formula & system & theory & remark & result \\
\hline
amorphous Ga-Zn mixed oxide with a molar Ga-to-Zn ratio of 1:5 & Zn atom (bonded to 4 O; 2.56 Å from the defect) at an O vacancy holding two H (charge +2; as one H on metal and a hydroxyl; the missing O was bonded to 4 Zn; nearest metals Zn at 1.9 Å, Zn at 1.9 Å, Zn at 2.3 Å, Zn at 2.9 Å and Zn at 3.1 Å) & LAK on r²SCAN geometries & such values missed their lab check; a learned potential made the glass & nuclear quadrupole coupling constant C_Q of ⁶⁷Zn 25.4 MHz \\
amorphous In-Zn oxide (In:Zn = 1:5) & Zn atom (bonded to 4 O; 3.57 Å from the defect) at an O vacancy holding one H (charge -1; as H on metal; the missing O was bonded to 2 In and 1 Zn; nearest metals In at 1.7 Å, Zn at 1.8 Å, In at 2.6 Å, Zn at 2.8 Å and In at 3.0 Å) & r2SCAN & such values missed their lab check; a learned potential made the glass; it may ionize in a larger cell; metals trap two of the electrons, and in HSE06 such forms are almost never as stable as charge +1 & nuclear quadrupole coupling constant C_Q of ⁶⁷Zn 12.5 MHz; electric-field-gradient (EFG) asymmetry η 0.59 \\
amorphous In-Zn oxide (In:Zn = 1:3) & Zn atom (bonded to 4 O; 3.31 Å from the defect) at an O vacancy holding one H (charge +1; as H on metal; the missing O was bonded to 1 In and 3 Zn; nearest metals Zn at 1.8 Å, Zn at 2.0 Å, In at 2.4 Å, Zn at 2.5 Å and Zn at 3.0 Å) & LAK on r²SCAN geometries & such values missed their lab check; a learned potential made the glass & nuclear quadrupole coupling constant C_Q of ⁶⁷Zn 17.9 MHz \\
amorphous indium gallium zinc oxide with an atomic ratio of In:Ga:Zn = 1:2:1 & Zn atom (with a share of the trapped electrons; neighbours O at 2.06 and 2.06 Å; nearest metal Ga at 2.95 Å; 4.62 Å from the defect) at an O vacancy holding one H (charge -1; as H on metal; the missing O was bonded to 2 In, 1 Ga and 1 Zn; nearest metals Zn at 1.9 Å, In at 2.3 Å, In at 2.3 Å, Ga at 2.5 Å and In at 3.4 Å) & r2SCAN & such values missed their lab check; a learned potential made the glass; it may ionize in a larger cell; metals trap two of the electrons, and in HSE06 such forms are almost never as stable as charge +1 & nuclear quadrupole coupling constant C_Q of ⁶⁷Zn 28.8 MHz; electric-field-gradient (EFG) asymmetry η 0.27 \\
amorphous In-Zn mixed oxide with a molar In-to-Zn ratio of 1:2 & Zn atom (bonded to 4 O; 2.89 Å from the defect) at interstitial H (charge -1; as a hydroxyl; nearest metals Zn at 2.5 Å, Zn at 2.6 Å, Zn at 2.7 Å, Zn at 2.8 Å and Zn at 2.9 Å) & r2SCAN & such values missed their lab check; a learned potential made the glass; it may ionize in a larger cell; metals trap two of the electrons, and in HSE06 such forms are almost never as stable as charge +1; includes a lasting rearrangement of the glass & nuclear quadrupole coupling constant C_Q of ⁶⁷Zn 23.0 MHz; electric-field-gradient (EFG) asymmetry η 0.57 \\
amorphous indium gallium zinc oxide with an atomic ratio of In:Ga:Zn = 1:3:6 & Zn atom (bonded to 4 O; 3.76 Å from the defect) at an O vacancy holding one H (charge -1; as H on metal; the missing O was bonded to 1 In, 1 Ga and 2 Zn; nearest metals Zn at 1.5 Å, Ga at 1.7 Å, Zn at 2.0 Å, In at 2.6 Å and Ga at 3.5 Å) & LAK on r²SCAN geometries & such values missed their lab check; a learned potential made the glass; metals trap two of the electrons, and in HSE06 such forms are almost never as stable as charge +1; the sign means little, as η is near 1 & nuclear quadrupole coupling constant C_Q of ⁶⁷Zn -13.3 MHz \\
amorphous Ga-Zn mixed oxide with a molar Ga-to-Zn ratio of 1:1 & Zn atom (bonded to 4 O; 2.41 Å from the defect) at interstitial H (charge -1; as a hydroxyl; nearest metals Zn at 2.4 Å, Zn at 2.4 Å, Zn at 2.5 Å, Zn at 2.6 Å and Ga at 2.7 Å) & HSE06 on r²SCAN geometries & such values missed their lab check; a learned potential made the glass; metals trap two of the electrons; includes a lasting rearrangement of the glass; the sign means little, as η is near 1 & nuclear quadrupole coupling constant C_Q of ⁶⁷Zn 15.7 MHz \\
amorphous Ga-Zn mixed oxide with a molar Ga-to-Zn ratio of 1:2 & Zn atom (bonded to 4 O; 3.63 Å from the defect) at an O vacancy holding two H (charge +2; as one H on metal and a hydroxyl; the missing O was bonded to 2 Ga and 1 Zn; nearest metals Ga at 1.9 Å, Ga at 1.9 Å, Ga at 2.9 Å, Zn at 3.0 Å and Zn at 3.3 Å) & LAK on r²SCAN geometries & such values missed their lab check; a learned potential made the glass & nuclear quadrupole coupling constant C_Q of ⁶⁷Zn 31.8 MHz \\